Task: estimate the r2SCAN result for In-site-doped In2O3 (Ia-3) with [B]/([B] + [In]) = 3.12% (9.5×10²⁰ cm⁻³) (periodically repeated neutral dopants, site with 6 O neighbors and point symmetry 1, r2SCAN lattice constants of the pristine host, no SOC) (remark: not checked against measurements; another form is close in energy, and other methods may prefer it).
Answer: electron–dopant scattering potential (rms matrix element × cell volume) for states 0.62 Å⁻¹ apart and 1.21 eV from the band edge 71 eV Å³

Task: estimate the TASK on r²SCAN geometries result for Cl-doped MgZnO2 (Pmc2₁), 3.12% Cl_O, 1.3×10²¹ cm⁻³ (ordered alloy, periodic array of neutral dopants, site beside 2 Mg and 2 Zn, at the undoped r2SCAN lattice, site symmetry m, no spin-orbit coupling) (remark: not checked against measurements; another form is close in energy, and other methods may prefer it).
Answer: electron–dopant scattering potential (rms matrix element × cell volume) for states 0.74 Å⁻¹ apart and 1.26 eV from the band edge 21 eV Å³